Crystal  Symmetry  Functional  Result
YAuSi2  Cmcm  r2SCAN  electrons per atom (filled shells, Y 4d) 2.2; band centre from the Fermi level (filled shells, Y 4d) -2.96 eV; electrons per atom (filled shells, Au 5d) 9.6; band centre from the Fermi level (filled shells, Au 5d) -6.06 eV; electrons per atom (filled shells, Si 3p) 3.1; band centre from the Fermi level (filled shells, Si 3p) -4.49 eV
YSc5  Cm  r2SCAN  electrons per atom (filled shells, Y 4d) 2.3; band centre from the Fermi level (filled shells, Y 4d) -1.13 eV; electrons per atom (filled shells, Sc 3d) 1.8; band centre from the Fermi level (filled shells, Sc 3d) -0.93 eV
CoNiY2O6  R-3  r²SCAN+U  electrons per atom (filled shells, O 2p) 5.0; band centre from the valence band top (filled shells, O 2p) -3.14 eV
Ir7Nd2  R-3m  r2SCAN  electrons per atom (filled shells, Nd 5d) 2.2; band centre from the Fermi level (filled shells, Nd 5d) -2.83 eV; electrons per atom (filled shells, Ir 5d) 7.9; band centre from the Fermi level (filled shells, Ir 5d) -3.04 eV
La6Cu5Ga  Cmmm  r2SCAN  electrons per atom (filled shells, Ga 4s) 1.2; band centre from the Fermi level (filled shells, Ga 4s) -6.01 eV; electrons per atom (filled shells, Ga 4p) 2.1; band centre from the Fermi level (filled shells, Ga 4p) -1.47 eV
FeCdI4  I-4  r²SCAN+U+rVV10  electrons per atom (filled shells, Cd 4d) 10; band centre from the valence band top (filled shells, Cd 4d) -7.81 eV; electrons per atom (filled shells, Fe 3d) 6.3; band centre from the valence band top (filled shells, Fe 3d) -3.93 eV; electrons per atom (filled shells, I 5p) 5.5; band centre from the valence band top (filled shells, I 5p) -1.54 eV
PtLa6Cl11  C2/m  r²SCAN+rVV10  electrons per atom (filled shells, Cl 3p) 5.4; band centre from the valence band top (filled shells, Cl 3p) -5.95 eV
VAgTeO6  P-31c  r2SCAN  electrons per atom (filled shells, Ag 4d) 9.8; band centre from the valence band top (filled shells, Ag 4d) -1.45 eV; electrons per atom (filled shells, V 3d) 2.8; band centre from the valence band top (filled shells, V 3d) -4.65 eV; electrons per atom (filled shells, Te 5s) 0.7; band centre from the valence band top (filled shells, Te 5s) -10.56 eV
Zr3LaF15  R3m  r2SCAN  electrons per atom (filled shells, F 2p) 5.5; band centre from the valence band top (filled shells, F 2p) -1.75 eV
NaCl-type praseodymium monobismuthide  -  r²SCAN+rVV10  electrons per atom (filled shells, Pr 5d) 2.0; electrons per atom (filled shells, Bi 6s) 1.6; band centre from the Fermi level (filled shells, Bi 6s) -10.52 eV; electrons per atom (filled shells, Bi 6p) 3.8; band centre from the Fermi level (filled shells, Bi 6p) -1.99 eV
La4CoO8  C2/c  r²SCAN+U  electrons per atom (filled shells, O 2p) 4.8; band centre from the valence band top (filled shells, O 2p) -1.94 eV
Cu2CaO4  Pbcm  r2SCAN  electrons per atom (filled shells, Cu 3d) 9.0; band centre from the valence band top (filled shells, Cu 3d) -2.77 eV; electrons per atom (filled shells, O 2p) 5.1; band centre from the valence band top (filled shells, O 2p) -2.54 eV
ThCuAsO  P4/nmm  r2SCAN  electrons per atom (filled shells, Th 6d) 1.8; band centre from the Fermi level (filled shells, Th 6d) -5.07 eV; electrons per atom (filled shells, Th 5f) 0.7; band centre from the Fermi level (filled shells, Th 5f) -3.72 eV; electrons per atom (filled shells, Cu 3d) 9.7; band centre from the Fermi level (filled shells, Cu 3d) -3.38 eV
InZn6Ti5  Immm  r2SCAN  electrons per atom (filled shells, In 5p) 3.1; band centre from the Fermi level (filled shells, In 5p) -3.63 eV
GaEu3Na3Sb4  P63mc  r²SCAN+rVV10  electrons per atom (filled shells, Sb 5s) 1.5; band centre from the Fermi level (filled shells, Sb 5s) -9.30 eV; electrons per atom (filled shells, Sb 5p) 4.0; band centre from the Fermi level (filled shells, Sb 5p) -2.33 eV
Zn2AuMn  I4/mmm  r2SCAN  electrons per atom (filled shells, Mn 3d) 5.7; band centre from the Fermi level (filled shells, Mn 3d) -3.50 eV; electrons per atom (filled shells, Au 5d) 9.7; band centre from the Fermi level (filled shells, Au 5d) -5.53 eV; electrons per atom (filled shells, Zn 3d) 10; band centre from the Fermi level (filled shells, Zn 3d) -7.95 eV